Within r2SCAN+rVV10, a surface Co atom (bonded to 9 Co, and to Cl of the adsorbate; level with the adsorbate-free surface's top heavy atom; one of 8 alike) beside reacted WCl6 (split into Cl4W (on Co) and 2 × Cl (on Co)) on bare Co(0001) (coverage 1.19 per nm²) (remark: other products may be lower) is found to have a Co-Co bond length (min) of 2.40 Å, a max. Co-Co bond distance of 2.53 Å and a Co–Cl bond length to the adsorbate of 2.61 Å.